compound & space group & case & theory & computed direct gap Eg,dir [eV] & median ħω of optical transitions [eV] \\
\hline
Li2TlAsS4 & I-42m & +1% biaxial strain in the (100) plane & DD-r²SCANH & 2.946 & 7.155 \\